Si, substitutional bismuth impurity next to a silicon self-interstitial, net spin 1 μB at charge +2 and 0 μB at charge +1, in a metastable form at charge +2 / DD-r2SCAN (remark: one charge is never the lowest (negative U); the pair isn't bound at some charges) / mass-weighted atomic displacement between the relaxed +2 and +1 charge states 7.64 amu^½ Å / peak atomic displacement for the +2/+1 charge-state pair 1.17 Å
amorphous In-Ga-Zn-O (In:Ga:Zn = 4:1:1), Zn atom (bonded to 4 O; 3.85 Å from the defect) at interstitial H (charge -1; as H on metal; nearest metals In at 1.8 Å, Zn at 2.0 Å, In at 2.6 Å, Ga at 3.0 Å and Ga at 3.2 Å) / HSE06 on r2SCAN geometries (remark: such values missed their lab check; a learned potential made the glass; usually not the lowest form at this charge) / ⁶⁷Zn NMR quadrupolar coupling parameter C_Q 23.8 MHz
Ti(CH<sub>3</sub>)Cl(a) → TiCl(a) + CH<sub>3</sub>(a) on Al-terminated Al<sub>3</sub>Ti(110) with 5.7 adsorbed Al(CH<sub>3</sub>) per nm², 1.4 nm² cell / harmonic transition-state theory on optB88-vdW//rev-vdW-DF2 (remark: the same calculation in rev-vdW-DF2 missed its lab check on clean surfaces' barriers; the layer has a lower arrangement that the search missed; the saddle has no imaginary mode on a rigid slab; the search may have missed a lower arrangement of the layer) / 200 °C forward rate constant, log10(k/s⁻¹) 5.6 / 300 °C forward rate constant, log10(k/s⁻¹) 6.9 / 400 °C forward rate constant, log10(k/s⁻¹) 7.8
gas-phase dissociative electron attachment e⁻ + SrCp2 → SrCp⁻ + Cp / CCSD(T)//ωB97X-D3(BJ) (remark: not checked against measurements) / E<sub>th</sub> (thermochemical, 0 K) 2.97 eV
4H-SiC (space group P6<sub>3</sub>mc), zinc interstitial, 4H polytype, neutral, 1e20 defects/cm³, averaged over directions / HSE06 (partly with r2SCAN force constants) + T-matrix and Boltzmann transport (remark: the same calculation in r2SCAN missed its lab check; from a small supercell, whose images affect the defect strongly) / phonon thermal conductivity at room temperature including only the defect's force-constant perturbation and not its mass 277 W m-1 K-1
aqueous complexation of [Hg(C<sub>3</sub>H<sub>4</sub>N<sub>2</sub>)(H<sub>2</sub>O)<sub>5</sub>]²⁺ by C<sub>3</sub>H<sub>4</sub>N<sub>2</sub> yielding [Hg(C<sub>3</sub>H<sub>4</sub>N<sub>2</sub>)<sub>2</sub>(H<sub>2</sub>O)<sub>2</sub>]²⁺ + 3 H<sub>2</sub>O, ligand, in any protonation state: pyrazole / DLPNO-CCSD(T)/CBS//B3LYP-D4 plus ωB97M-V/SMD solvation with no outer waters (remark: the same calculation in ωB97M-V/SMD missed its lab check; the method's mean absolute error on like measurements is 9.5 log units) / log₁₀ K<sub>bind</sub> (25 °C) 11.4
GaAs (F-43m) with Ca on 6.25% of the Ga sites (1.4×10²¹ cm⁻³), periodic array of neutral dopants, at the undoped r2SCAN lattice, no spin-orbit coupling / HSE06 on r2SCAN geometries (remark: not checked against measurements) / CBM-referenced L-valley energy of the dopant-free host 0.414 eV / L-valley energy relative to the conduction band edge (doped minus undoped) -0.041 eV
AlN (space group P6<sub>3</sub>mc), Al-site Cd at an a+c mixed threading dislocation (TMD), Burgers vector 1/3⟨11-23⟩, line along [0001], glide plane (1-100), lowest core structure found, one defect per 10.0 Å of line / DFT (r2SCAN) (remark: this method missed its lab check in Si; may not be converged with the cell's size) / defect–dislocation binding energy at E<sub>F</sub> = E<sub>V</sub> + 0.9 eV, positive for attraction 2.79 eV / defect–dislocation binding energy at E<sub>F</sub> = E<sub>V</sub> + 3.58 eV, positive for attraction 2.27 eV
Zn(C<sub>2</sub>H<sub>5</sub>)<sub>2</sub>Cl_ads + WO<sub>2</sub>Cl_ads → WO<sub>2</sub>(C<sub>2</sub>H<sub>5</sub>)Cl_ads + Zn(C<sub>2</sub>H<sub>5</sub>)Cl_ads over W(110) / r2SCAN+rVV10//rev-vdW-DF2 (remark: the same calculation in rev-vdW-DF2 missed its lab check; a bond is so stretched that an adsorbate may be little more than its pieces; the barrier may be far too high, as the path may not begin at the reactant's lowest pose; the path may not begin at the reactant's pose; only an estimate, as no saddle converged; a reactant or product has no intact minimum) / activation energy relative to the separately adsorbed reactants 0.34 eV
GaN(10-10) surface with every topmost Ga capped by one NH<sub>2</sub> and every topmost N by one H, Ga atom (in C2H6Ga; bonded to 2 C, and to 2 N of the surface) of the adsorbed product of the step N-H* + GaMe3 → N-GaMe2* + CH4, coverage 1.01 per nm² / r2SCAN ΔSCF on r2SCAN+rVV10 geometries (remark: not checked against measurements; the product may have lower forms) / Ga 2p3/2 CLS (ref. Ga bound to 3 C in GaMe3 gas) -2.19 eV / initial-state Ga 2p3/2 chemical shift relative to Ga bonded to 3 C in gaseous trimethylgallium (GaMe3) -0.67 eV / core-hole screening contribution to the Ga 2p3/2 BE shift, referenced to Ga bonded to 3 C in gaseous TMG -1.52 eV
tetragonal P42/nmc phase of ZrO<sub>2</sub> with sulfur on 6.25% of the anion sites, stress-free, Zr32O60S4 cell / DFT (PBEsol) (remark: the same calculation in r2SCAN+rVV10 missed its lab check; the tetragonal cell is distorted, and is tetragonal only on average) / energy relative to the polar orthorhombic Pca2_1 phase 36.6 meV per formula unit
(101)-oriented alpha-cristobalite SiO<sub>2</sub> with 4.9 Q3 Si-OH surface sites per nm², band of the symmetric C-H stretch of CH3 bonded to N (2 modes per cell) at the reacting site before the step O-Hf(C5H5)(NMe2)(OH)* + H2O → O-Hf(C5H5)(OH)2* + HNMe2 (earlier: HfCp(NMe2)3 binds at O-H and loses NMe2 as HNMe2, then H2O replaces the grafted group's NMe2 with OH, releasing HNMe2), 1.6 nm² cell / DFT (PBEsol) (remark: such values missed their lab check in r2SCAN+rVV10) / harmonic vibrational frequency (intensity-weighted average) 2874 cm^-1
gas-phase ligand exchange Rh(C2H4)2(acac) + AlCl3 → Rh(C2H4)2Cl + Al(acac)Cl2, acac: acetylacetonate / PBE0-D3(BJ)//ωB97X-D3(BJ) (remark: not checked against measurements) / enthalpy of the singlet transition state for step 1 of 2 relative to the separated reactants at 298 K -30.0 kJ/mol
orthorhombic Sb<sub>2</sub>S<sub>3</sub>, oxygen atom occupying a sulfur lattice site, on the 4c site with 3 Sb neighbours at a mean 2.63 Å, with the pure elements as reservoirs / hybrid DFT (HSE06) (remark: a lower state may be missing; not checked against measurements) / midgap formation energy -1.20 eV / preferred defect charge q with the electron chemical potential at mid-gap 0.00 e / formation energy in the 0 charge state with the Fermi level at the valence band maximum -1.20 eV
ZrSSe (Se-Zr-S from the bottom) on HfSe<sub>2</sub> bilayer sliding from AbC AbC to AbC BcA stacking, sites lettered from the bottom, anions in capitals, strained to a common lattice / rev-vdW-DF2 (remark: not checked against measurements) / lattice constant 3.723 Å / change in the electrostatic potential step (top vacuum minus bottom vacuum) 25.7 mV / switchable 2D sheet polarization (half the size of the change in dipole per area normal to the plane) 0.114 pC/m
hexagonal La<sub>2</sub>O<sub>3</sub>(0001), initially bare, with 5.8 O per nm² each replaced by 2 F, 1.20 nm² cell / r2SCAN+rVV10 (remark: a rebuilt layer, which a real surface needn't reach; from a provisional projection; the slab may be too thin) / back-bond strength as mean ICOHP before modification, La–O bonds that stay intact at surface La bonding to 3 added F -2.69 eV / mean ICOHP of remaining lanthanum–oxygen back bonds after the modification at surface La attached to 3 added F -3.95 eV
amorphous In-Zn oxide (In:Zn = 1:2), O atom (bonded to 1 In and 3 Zn at 1.94 to 2.17 Å), defect-free, quenched sample 4 / LAK on r2SCAN geometries (remark: such values missed their lab check; a learned potential made the glass) / electric quadrupole coupling constant C_Q of the O-17 nucleus 2.73 MHz
amorphous In-Ga-Zn-O (In:Ga:Zn = 1:3:2), Zn atom (bonded to 4 O; 3.66 Å from the defect) at an O vacancy holding one H (charge -1; as H on metal; the missing O was bonded to 2 Ga and 1 Zn; nearest metals Ga at 1.5 Å, Ga at 1.6 Å, Zn at 2.0 Å, Ga at 3.5 Å and Zn at 3.5 Å) / LAK on r2SCAN geometries (remark: such values missed their lab check; a learned potential made the glass; metals trap two of the electrons, and in HSE06 such forms are almost never as stable as charge +1) / ⁶⁷Zn NMR quadrupolar coupling parameter C_Q -26.2 MHz
pristine iridium (111) substrate, surface Ir atom (bonded to 9 Ir, and to Cl and Mo of the adsorbate; 0.1 Å above the adsorbate-free surface's top heavy atom) beside the adsorbed product of the step MoCl4* → MoCl3* + Cl* (earlier: MoCl5 dissociates at its bond to Cl), coverage 0.98 per nm² / r2SCAN on r2SCAN+rVV10 geometries (remark: the product may have lower forms) / net Bader charge of the iridium atom in the ground state 0.06 e / q<sub>Bader</sub>(Ir) with the core hole (hole charge included) -0.10 e
an interstitial O2 molecule in amorphous Ga-Zn oxide (Ga:Zn = 5:1), at a site beside a void where it rests at charge 0 as a triplet O2 molecule, with O bonded to no metal, and O bonded to no metal, Fermi level at the conduction band minimum, against O2 gas / DFT (r2SCAN) (remark: a learned potential made the glass; not checked against measurements, and a related check on crystals missed; without dispersion; one site in one model) / energy of formation for charge state -1 -0.66 eV / energy of formation for charge state -2 -1.26 eV
the reaction CH3NC(CH3)NCH* + O* → CH3NC(CH3)NC* + OH* on Co(0001) / RPBE//rev-vdW-DF2 (remark: not checked against measurements) / ΔE<sub>rxn</sub> (species adsorbed separately) -0.10 eV
pristine rhodium (111) substrate, Cl atom (bonded to W, and to 2 Rh of the surface; Cl-W 2.59 Å, Cl-surface Rh 2.49 to 2.52 Å) of intact adsorbed WOCl4, coverage 1.01 per nm² / RPBE ΔSCF on r2SCAN+rVV10 geometries (remark: its lab check passed, but had no case like this; partly dissociated, with a bond stretched by over 18%; at best metastable, as a reacted form is lower) / Cl 2p3/2 core-level binding energy relative to E<sub>F</sub> (calibrated against one experimental peak) 198.80 eV
Ge(001) with an overlayer of GeO<sub>2</sub> (model 2), O atom (bonded to 2 Ge at 1.75 Å with an angle of 123°; 3.7 Å from the defect's centre; 1.8 Å into the amorphous GeO2 from the interface) at a Ge dangling bond (backed by three Ge) (charge 0; spin moment 1 μB; at the interface) in a stack / PBEsol ΔSCF on HSE06 geometries (remark: atoms' shifts narrowly missed their lab check; one small model of the interface; the mean of any spin-split line) / O 1s binding energy shift relative to the average inside the defect-free amorphous GeO<sub>2</sub> -0.70 eV
Si(111) with an overlayer of SiO<sub>2</sub> (model 2), O atom (bonded to 2 Si at 1.60 to 1.62 Å with an angle of 161°; 4.1 Å from the defect's centre; 1.9 Å into the amorphous SiO2 from the interface) at a Si dangling bond (backed by three Si, a centre of the Pb family) (charge 0; spin moment 1 μB; 1.1 Å into the Si from the interface) in a stack / HSE06 ΔSCF (remark: atoms' shifts narrowly missed their lab check; one small model of the interface; the mean of any spin-split line) / change in the same atom's O 1s binding energy on introducing the defect -0.01 eV